Q: What does r2SCAN give for V2Ru5As in Pbam?
A: The reflectance at 450 nm is 66 %, the reflectance at 550 nm is 65 %, the reflectance at 633 nm is 65 % and the reflectance at 650 nm is 65 %.

Task: estimate the r2SCAN result for tetragonal Ti2AuGa in P4/mmm.
Answer: reflectance at 450 nm 49 %, reflectance at 550 nm 50 %, reflectance at 633 nm 49 % and reflectance at 650 nm 49 %

Q: What does r2SCAN give for CrMnCo2 in P4/mmm?
A: The reflectance at 450 nm is 57 %, the reflectance at 550 nm is 54 %, the reflectance at 633 nm is 49 % and the reflectance at 650 nm is 49 %.

Q: What does r2SCAN give for tetragonal MgFe2RuC in P4/mmm?
A: The reflectance at 450 nm is 46 %, the reflectance at 550 nm is 47 %, the reflectance at 633 nm is 46 % and the reflectance at 650 nm is 46 %.

Task: estimate the r2SCAN result for tetragonal Au4GaSnSb2 in I4/mmm.
Answer: reflectance at 450 nm 82 %, reflectance at 550 nm 79 %, reflectance at 633 nm 77 % and reflectance at 650 nm 78 %

Task: estimate the r2SCAN result for rhombohedral Nb2V3Ni in R-3m.
Answer: reflectance at 450 nm 57 %, reflectance at 550 nm 62 %, reflectance at 633 nm 62 % and reflectance at 650 nm 61 %

Q: What does r2SCAN give for cubic ErTl3 in Pm-3m?
A: The reflectance at 450 nm is 65 %, the reflectance at 550 nm is 73 %, the reflectance at 633 nm is 78 % and the reflectance at 650 nm is 78 %.

Task: estimate the r2SCAN result for HfAuGe2 in P4/nmm.
Answer: reflectance at 450 nm 58 %, reflectance at 550 nm 56 %, reflectance at 633 nm 60 % and reflectance at 650 nm 61 %

Q: What does r2SCAN give for tetragonal LaMnNiP2 in I-4m2?
A: The reflectance at 450 nm is 43 %, the reflectance at 550 nm is 48 %, the reflectance at 633 nm is 47 % and the reflectance at 650 nm is 47 %.

Q: What does r2SCAN give for hexagonal Ba2YZn6 in P6/mmm?
A: The reflectance at 450 nm is 47 %, the reflectance at 550 nm is 61 %, the reflectance at 633 nm is 69 % and the reflectance at 650 nm is 69 %.

Q: What does r2SCAN give for orthorhombic Y2PSe in Pmmn?
A: The reflectance at 450 nm is 23 %, the reflectance at 550 nm is 15 %, the reflectance at 633 nm is 9 % and the reflectance at 650 nm is 10 %.

Task: estimate the r2SCAN result for orthorhombic WCoB in Pnma.
Answer: reflectance at 450 nm 52 %, reflectance at 550 nm 58 %, reflectance at 633 nm 59 % and reflectance at 650 nm 60 %

Task: estimate the r2SCAN result for trigonal BiRhTiO6 in P312.
Answer: reflectance at 450 nm 25 %, reflectance at 550 nm 20 %, reflectance at 633 nm 14 % and reflectance at 650 nm 12 %

Q: What does r2SCAN give for hexagonal Ca3ZnGa3Ge2 in P-62m?
A: The reflectance at 450 nm is 60 %, the reflectance at 550 nm is 65 %, the reflectance at 633 nm is 63 % and the reflectance at 650 nm is 62 %.

Q: What does r2SCAN give for orthorhombic Pt3Sn2 in Cmcm?
A: The reflectance at 450 nm is 53 %, the reflectance at 550 nm is 51 %, the reflectance at 633 nm is 55 % and the reflectance at 650 nm is 56 %.

Task: estimate the r2SCAN result for orthorhombic Ti4PN2 in Cmcm.
Answer: reflectance at 450 nm 51 %, reflectance at 550 nm 58 %, reflectance at 633 nm 60 % and reflectance at 650 nm 60 %

Q: What does r2SCAN give for Y3RuZn in Fmmm?
A: The reflectance at 450 nm is 50 %, the reflectance at 550 nm is 52 %, the reflectance at 633 nm is 53 % and the reflectance at 650 nm is 53 %.

Task: estimate the r2SCAN result for orthorhombic ordered Hf2.5Ti2.5Si3 in Amm2.
Answer: reflectance at 450 nm 53 %, reflectance at 550 nm 54 %, reflectance at 633 nm 55 % and reflectance at 650 nm 54 %

Task: estimate the r2SCAN result for tetragonal MgNiZn in I4mm.
Answer: reflectance at 450 nm 56 %, reflectance at 550 nm 46 %, reflectance at 633 nm 47 % and reflectance at 650 nm 48 %

Q: What does r2SCAN give for Hf3CoNi2Al3 in P-62m?
A: The reflectance at 450 nm is 53 %, the reflectance at 550 nm is 58 %, the reflectance at 633 nm is 58 % and the reflectance at 650 nm is 58 %.

Task: estimate the r2SCAN result for hexagonal Lu5Sn3O in P63/mcm.
Answer: reflectance at 450 nm 47 %, reflectance at 550 nm 46 %, reflectance at 633 nm 44 % and reflectance at 650 nm 43 %

Task: estimate the r2SCAN result for orthorhombic V13Mo3 in Amm2.
Answer: reflectance at 450 nm 53 %, reflectance at 550 nm 57 %, reflectance at 633 nm 58 % and reflectance at 650 nm 59 %

Q: What does r2SCAN give for La3Cu2Al2 in Immm?
A: The reflectance at 450 nm is 54 %, the reflectance at 550 nm is 58 %, the reflectance at 633 nm is 59 % and the reflectance at 650 nm is 60 %.

Task: estimate the r2SCAN result for tetragonal WNi2Cu in P4/mmm.
Answer: reflectance at 450 nm 52 %, reflectance at 550 nm 59 %, reflectance at 633 nm 65 % and reflectance at 650 nm 65 %

Task: estimate the r2SCAN result for tetragonal ordered NiIn0.2Al0.8 in P4/mmm.
Answer: reflectance at 450 nm 50 %, reflectance at 550 nm 42 %, reflectance at 633 nm 33 % and reflectance at 650 nm 34 %

Task: estimate the r2SCAN result for Mg3Ga in Pm-3m.
Answer: reflectance at 450 nm 80 %, reflectance at 550 nm 80 %, reflectance at 633 nm 83 % and reflectance at 650 nm 82 %

Task: estimate the r2SCAN result for orthorhombic Fe3Ge in Pmmn.
Answer: reflectance at 450 nm 50 %, reflectance at 550 nm 54 %, reflectance at 633 nm 55 % and reflectance at 650 nm 55 %

Task: estimate the r2SCAN result for orthorhombic LaRu2C2 in Fddd.
Answer: reflectance at 450 nm 46 %, reflectance at 550 nm 52 %, reflectance at 633 nm 49 % and reflectance at 650 nm 49 %

Q: What does r2SCAN give for orthorhombic La3Zn4Sn4 in Immm?
A: The reflectance at 450 nm is 52 %, the reflectance at 550 nm is 51 %, the reflectance at 633 nm is 50 % and the reflectance at 650 nm is 50 %.

Task: estimate the r2SCAN result for trigonal SrInAlGe2 in P3m1.
Answer: reflectance at 450 nm 55 %, reflectance at 550 nm 48 %, reflectance at 633 nm 48 % and reflectance at 650 nm 48 %

Task: estimate the r2SCAN result for LiY2Ti2O5S2 in Immm.
Answer: reflectance at 450 nm 19 %, reflectance at 550 nm 16 %, reflectance at 633 nm 13 % and reflectance at 650 nm 13 %

Task: estimate the r2SCAN result for tetragonal Y4RuZn3 in P4/mmm.
Answer: reflectance at 450 nm 44 %, reflectance at 550 nm 48 %, reflectance at 633 nm 51 % and reflectance at 650 nm 52 %